Calculated properties

Calculations on ZrHf3O8 in Cmmm with GGA-PBEsol (remark: doubtful) yield an electron effective mass of 0.88 m_e. With optB88-vdW, we obtain for SnCdMgGeO6 in R3 (ε_biax = -1.5% in the (0001) plane) an electron effective mass of 0.25 m_e. With GGA-PBEsol, we obtain for Mg2CdO3 in C2/m (+0.75% biaxial strain in the (100) plane) an electron effective mass of 0.26 m_e. With SCAN, we obtain for In2GeSiO7 in Cm (ε_biax = +3% in the (001) plane) an electron effective mass of 0.31 m_e. Calculations on antifluorite Li2Te in Fm-3m with GGA-PBE yield an electron effective mass of 0.36 m_e. Calculations on Cs3IBr2 in P-6m2 with r²SCAN yield an electron effective mass of 0.40 m_e. Calculations on hexagonal InGaO3 in P63/mmc with LAK yield an electron effective mass of 0.24 m_e. With GGA-PBE, we obtain for TiO2 in P42/nmc an electron effective mass of 0.77 m_e. In the lab, TiO2 (anatase, I41/amd) shows an electron mass of 1 m_e (smallest effective mass, slightly oxygen-deficient). Calculations on BeSeO4 in I-4 with GGA-PBEsol yield an electron effective mass of 0.78 m_e. Calculations on Mg3SiGe2N6 in C2/m with LDA (remark: doubtful) yield an electron effective mass of 0.43 m_e. With GGA-PBEsol, we obtain for SnZnO3 in R32 (2.5 GPa) an electron effective mass of 0.19 m_e. Calculations on AgCaPO4 in Cmcm with GGA-PBEsol yield an electron effective mass of 0.42 m_e. With r²SCAN, we obtain for NbBa2ScO6 in Amm2 (remark: doubtful) an electron effective mass of 1.83 m_e. Calculations on Zn2Mg3O5 in R-3m ((0001)-plane biaxial strain: -4.5%, cell clamped out of plane) with LDA yield an electron effective mass of 0.34 m_e. With GGA-PBE, we obtain for SnTiSr2O6 in I4/m (uniaxial [001] strain of +2%) an electron effective mass of 0.56 m_e. Calculations on Sr2NaO6Br in Fm-3m with GGA-PBE yield an electron effective mass of 0.48 m_e.